Compound & Space group & Method & Shortest interatomic distance involving Mn [angstrom] \\
\hline
calcium manganese fluoride CaMnF6 & C2/m & r²SCAN & 1.808 \\